| crystal | symmetry | system | functional | mean density of states in a window of roughly ±0.4 eV centred on E_F [states/eV per atom] |
|---|---|---|---|---|
| Sc3Ni4Ge4 | Immm, orthorhombic | - | LDA | 0.574 |
| Sr2Ca6Ir | Fm-3m, cubic | Pt_Ir center, 1 out of 4 | r2SCAN | 0.872 |